DFT results

IrCu5Al4(010) in No. 12, 6.0 Å slab | PBE (remark: doubtful: it includes the strain energy of another functional's geometry) | surface energy 1.3 J/m²
Mg4Ag5Cd(110) in No. 123, 7.1 Å slab | PET-OMAD-S (machine-learned potential) | surface energy 0.9 J/m²
InGaP2(11-20) in No. 156, 8.1 Å slab | revPBE (remark: doubtful: it includes the strain energy of another functional's geometry) | surface energy 0.4 J/m²
rutile vanadium dioxide(100) in No. 136, 4.5 Å slab | PBEsol | surface energy 0.8 J/m²
MoRu(11-20) in No. 187, 12.3 Å slab | PBEsol | surface energy 3.0 J/m²
Mg2HgZn2Te5(11-20) in No. 160, 4.5 Å slab | RPBE (remark: doubtful: it includes the strain energy of another functional's geometry) | surface energy 0.2 J/m²
Ga2NAs(11-20) in No. 156, 5.4 Å slab | RPBE (remark: doubtful: it includes the strain energy of another functional's geometry) | surface energy 0.2 J/m²
HfNb2Zr3C3N3 in P31m, (10-10) surface, 4.8 Å film | PBE | surface energy 2.7 J/m²
Cd3HgS2Se2(010) in No. 8, 8.6 Å slab | PET-OMAD-S+D3(BJ) (machine-learned potential) | surface energy 0.5 J/m²
SrAl2Si2(11-20) in No. 164, 8.4 Å slab | PET-OMAD-S (machine-learned potential) | surface energy 0.9 J/m²
NaSbTe2(11-20) in No. 166, 10.9 Å slab | MS2 (remark: doubtful: it includes the strain energy of another functional's geometry) | surface energy 0.4 J/m²
CoFe(010) in No. 11, 9.9 Å slab | PBEsol | surface energy 2.7 J/m²
GaBSb2(11-20) in No. 156, 6.0 Å slab | PBEsol | surface energy 0.4 J/m²
LiPd in P-6m2, (11-20) surface, 8.2 Å film | PBE (remark: doubtful: it includes the strain energy of another functional's geometry) | surface energy 1.1 J/m²
FeCoPd2(110) in No. 47, 6.6 Å slab | PW91 (remark: doubtful: it includes the strain energy of another functional's geometry) | surface energy 1.7 J/m²
eta-Ta2N3 in Pnma, (001) surface, 8.1 Å film | MACE-MPA-0 (machine-learned potential) | surface energy 2.1 J/m²
PtPd(100) in No. 12, 4.6 Å slab | EAM (force field) | surface energy 1.9 J/m²
CuBiOTe(100) in No. 129, 4.0 Å slab | r2SCAN (remark: doubtful: it includes the strain energy of another functional's geometry) | surface energy 0.3 J/m²
Hg2SeTe(11-20) in No. 156, 4.4 Å slab | PBE+D3(BJ) (remark: doubtful: it includes the strain energy of another functional's geometry) | surface energy 0.2 J/m²
Ga3PAsSb(010) in No. 8, 8.2 Å slab | PBE+D3(BJ) (remark: doubtful: it includes the strain energy of another functional's geometry) | surface energy 0.8 J/m²
4H-zinc sulfide(11-20), 5.8 Å slab | PBE | surface energy 0.4 J/m²
rhombohedral Bi in R-3m, (0001) surface, 19.2 Å film | WC (remark: doubtful: it includes the strain energy of another functional's geometry) | surface energy 0.3 J/m² [experimental value: Bi (phase not stated): mean surface energy 0.55 J/m² (523 K, approximate value)]
Cd4SSe3(010) in No. 8, 6.5 Å slab | PBE | surface energy 0.3 J/m²
pyrite-type palladium diantimonide(001), 6.6 Å slab | PBEsol (remark: doubtful: it includes the strain energy of another functional's geometry) | surface energy 0.8 J/m²